{"compound": "layered hexagonal AlN", "space_group": "P6₃/mmc, No. 194", "method": "PBE+D3", "lowest optical phonon at the zone centre (negative if imaginary) [cm⁻¹]": 217.7, "mean electronic relative permittivity": 4.654, "measured": "AlN (P63mc): electronic permittivity 4.6"}
{"compound": "PtCu", "space_group": "Cmmm, No. 65", "system": "at 12 GPa", "method": "LAK", "density of states within about 0.2 eV of the Fermi level [states/eV per atom]": 0.383, "mean Fermi velocity [10⁵ m/s]": 8.534, "enthalpy relative to the CsCl type structure [meV/atom]": 29.07}
{"compound": "BaPdO₂", "space_group": "P4/mmm, No. 123", "method": "GGA-PBEsol", "bulk modulus [GPa]": 114}
{"compound": "Ba₂CaMoO₆", "space_group": "I4/m, No. 87", "method": "PBE+U", "mean electronic relative permittivity": 4.755, "long-wavelength refractive index (mean over directions)": 2.181, "birefringence (extraordinary less ordinary index)": 0.013}